At the r2SCAN level, SrGeN2 in C2/c, #15 shows a bulk modulus B0 of 124 GPa. At the r2SCAN level, ScMg3Ag2 in Pmc21, #26 shows a bulk modulus B0 of 59 GPa. At the r2SCAN level, ZnBeSi2N4 in I-4, #82 shows a bulk modulus B0 of 224 GPa. At the r2SCAN level, YSc5In3 in P63/mcm, #193 shows a bulk modulus B0 of 67 GPa. At the r2SCAN level, ZnGeO3 (zinc metagermanate) in Amm2, #38 shows a bulk modulus B0 of 102 GPa. At the r2SCAN+rVV10 level, Cs2Cu2TiS4 in P42/mcm, #132 shows a bulk modulus B0 of 40 GPa. According to r2SCAN, β-V4As3 has a bulk modulus B0 of 107 GPa. According to r2SCAN, HfTi4N6 in Cmcm, #63 has a bulk modulus B0 of 267 GPa. According to r2SCAN+rVV10, La4Sb3As in Cmmm has a bulk modulus B0 of 60 GPa. According to r2SCAN, Ti3MnN in Cmcm, #63 has a bulk modulus B0 of 132 GPa. At the r2SCAN level, Ta2NbMo3 in P4/mmm, #123 shows a bulk modulus B0 of 237 GPa. At the r2SCAN level, VMo4Ir5 in P4/mmm shows a bulk modulus B0 of 326 GPa.